First-principles data

r2SCAN shifted to the HSE06 gap gives NaPdSnO$_{4}$ (sodium palladium tin oxide) (space group #74) a calculated onset above band gap of 0.24 eV, an onset of direct absorption at 10 per μm of 2.50 eV, a direct absorption at 589 nm of 0.00 per μm and an efficiency of an ideal solar cell 0.5 μm thick by direct absorption of 15.1 %.